rev-vdW-DF2//r2SCAN+rVV10 run on NH₂/NH₃-terminated AlN(0001) (3:1 ratio, all topmost Al sites occupied), etch step *Al + *NH2 + HF(g) + HF(g) → *Al-F + HF(g) + NH3(g) (HF turning NH2 into NH3, with a second HF as the proton's relay), lateral cell size: 1.00 nm² (remark: not checked against measurements; includes a rearrangement after desorption; the polar slab has an unscreened field) finished: ΔE for desorbing both volatile reaction products = -1.24 eV
HSE06-D3(BJ)//r2SCAN+rVV10 run on amorphous HfO₂ surface with 6.7 OH nm⁻², etch step *Hf + *OH + HF(g) + H2O(g) → *Hf-F + H2O(g) + H2O(g) (HF turning OH into H2O, with H2O as the proton's relay), in-plane supercell area: 1.19 nm2 (remark: not checked against measurements; a better way to the gas may need less; one patch of a glass that a learned potential made) finished: energy change on desorption of both gaseous products = 1.08 eV
RPBE//r2SCAN+rVV10 run on TMS-capped α-cristobalite SiO₂(101) (2.4 OTMS/nm², 2.4 OH/nm²), etch step (*O)Si(CH3)3 + HF(g) + NH3(g) → (*O)SiF(CH3)2 + CH4(g) + NH3(g) (HF replacing CH3, with NH3 as the proton's relay), in-plane supercell area: 1.63 nm2 (remark: not checked against measurements; a better way to the gas may need less) finished: energy change on desorption of both gaseous products = -0.29 eV